{"formula": "Mo-on-Mo(321) thermal ALD (MoO2(acac)2 → HCOOH)", "case": "doses: 10 Pa for 2 s then 100 Pa for 10 s, with 5 s purges, acac: acetylacetonate", "xc": "a mean-field microkinetic model on RPBE//rev-vdW-DF2 (worse than guessing on published processes)", "remark": "this model missed its lab check; every site acts as a step edge in the model; the precursor already loosens a ligand as it lands; the model has no sink for the precursor's carbon, so any that stays limits growth; saturation is unsure, as dense layers rebuild the surface; no growth of Mo, with solid Mo2C favoured; that may be false, as this functional puts deposition too far uphill", "net Mo growth per cycle at 100 °C [atoms/nm²]": 0.00, "net Mo growth per cycle at 300 °C [atoms/nm²]": 0.00, "net Mo growth per cycle at 400 °C [atoms/nm²]": 0.070}
{"formula": "MoSi2 deposited by thermal ALD (MoO2Br2 pulse, then Si3H8 pulse) on Mo/Si-terminated tetragonal MoSi2(110)", "case": "doses: 10 Pa for 2 s then 100 Pa for 10 s, with 5 s purges", "xc": "a mean-field microkinetic model on r2SCAN+rVV10//rev-vdW-DF2 (worse than guessing on published processes)", "remark": "this model missed its lab check; some by-products' volatility is assumed; no growth of MoSi2, with solid SiO2 favoured; that may be false, as this functional puts deposition too far uphill; not yet steady", "net Mo growth per cycle at 200 °C [atoms/nm²]": 0.015, "net Si growth per cycle at 200 °C [atoms/nm²]": 0.030}